Computed values

- R-3m Sb (0001)/F-43m AlSb (110): r²SCAN+rVV10 with HSE06 band edges (remark: this method failed a lab check: a barrier's change between two metals on one substrate) Schottky barrier to the conduction band 1.08 eV, Schottky barrier to the valence band 0.48 eV
- PdSb$_2$/3C-SiC (110) Schottky contact: r²SCAN with HSE06 band edges (remark: this method failed its lab check) Schottky barrier to the conduction band 0.58 eV, Schottky barrier to the valence band 1.64 eV
- Pb/InAlP$_2$ (110) Schottky contact: r²SCAN with HSE06 band edges (remark: this method failed a lab check: a barrier's change between two contacts on one III–V crystal; this method failed a lab check: a barrier's change between two nitrides or other such compounds on Si or Ge) Schottky barrier to the conduction band 1.29 eV, Schottky barrier to the valence band 0.95 eV
- Im-3m Cs (100)/R-3m RbNdO$_2$ (0001): r²SCAN+rVV10 with HSE06 band edges (remark: this method failed a lab check: a barrier's change between two metals on one substrate; 4f levels left out) Schottky barrier to the conduction band 0.76 eV, Schottky barrier to the valence band 4.03 eV
- interfacial Be occupying the Ga site at the Pd(001)/GaAs(001) contact, 1.56×10¹⁴ per cm²: DFT (r2SCAN) (remark: a nearly equal site gives another shift; a lone dopant may differ; an idealized interface; this method failed its lab check on Si and Ge) electron barrier height 0.53 eV, Schottky barrier height for holes 0.43 eV
- P-6m2 TaN (10-10)/I4/mmm Ca$_4$P$_2$O (001): r²SCAN+rVV10 with HSE06 band edges (remark: this method failed a lab check: a barrier's change between two metals on one substrate) Schottky barrier to the conduction band 0.89 eV, Schottky barrier to the valence band 1.15 eV
- Lu$_5$Si$_3$/Si (111) Schottky contact, with Au segregated at the interface: r²SCAN with HSE06 band edges (remark: this method failed its lab check) Schottky barrier to the conduction band 0.17 eV, Schottky barrier to the valence band 0.95 eV
- contact of (001)-oriented Pd to the (0001) face of GaN: hybrid DFT (HSE06) (remark: the cell has a built-in field; an idealized interface; the same calculation in r2SCAN failed its lab check on Si and Ge) electron barrier height 1.81 eV, Schottky barrier height for holes 1.38 eV
- Ni (001)/polar orthorhombic hafnia-structured ZrO$_2$ (210): r²SCAN+rVV10 with HSE06 band edges Schottky barrier to the conduction band 1.81 eV; vs observed: Ni on ZrO2 (cubic): Schottky barrier for electrons = 2.04 eV (single crystal, (001) face, yttria-stabilised, about 0.5 monolayer Al at interface, from gap 5.80 eV minus hole barrier, XPS)
- Fm-3m HoTe (100)/I4/mmm Rb$_2$CaH$_4$ (001): r²SCAN+rVV10 with HSE06 band edges (remark: this method failed a lab check: a barrier's change between two metals on one substrate; 4f levels left out) Schottky barrier to the conduction band 0.35 eV, Schottky barrier to the valence band 4.07 eV
- Hf$_5$Si$_3$/Si (001) Schottky contact, with Bi segregated at the interface: r²SCAN with HSE06 band edges (remark: this method failed its lab check) Schottky barrier to the conduction band 0.30 eV, Schottky barrier to the valence band 0.82 eV
- VIr on GaN(000-1): r²SCAN with HSE06 band edges (remark: this method failed its lab check) Schottky barrier to the conduction band 0.28 eV, Schottky barrier to the valence band 2.87 eV
- Ti$_5$Si$_3$/Ga$_2$AsP (001) Schottky contact: r²SCAN with HSE06 band edges (remark: this method failed a lab check: a barrier's change between two contacts on one III–V crystal; this method failed a lab check: a barrier's change between two nitrides or other such compounds on Si or Ge) Schottky barrier to the conduction band 0.96 eV, Schottky barrier to the valence band 0.85 eV
- a-Ba$_2$La$_2$O$_5$–4H-SiC interface: r²SCAN with hybrid band edges (remark: a learned potential made the glass; this method failed a lab check: barrier for electrons) electron barrier from 4H-SiC into Ba$_2$La$_2$O$_5$ -0.33 eV
- HfSi$_2$/O-terminated diamond (001) Schottky contact: r²SCAN with HSE06 band edges (remark: this method failed its lab check) Schottky barrier to the conduction band 2.78 eV, Schottky barrier to the valence band 2.52 eV
- Pm-3m PrMg (110)/P6$_3$mc GaN (11-20): r²SCAN+rVV10 with HSE06 band edges (remark: this method failed a lab check: a barrier's change between two metals on one substrate; 4f levels left out) Schottky barrier to the conduction band 1.14 eV, Schottky barrier to the valence band 2.06 eV